DFT results

1. elementary Si diffusion step via N-O-Si(4+) in Si(110)/SiO2 interface structure A with -0.1% applied strain (substitutional N at the Si(3+) position, crossing 1, 125° Si-O-Si angle): PET-MAD (a learned potential) reaction energy ΔE for the diffusion step 3.89 eV, migration energy barrier 4.00 eV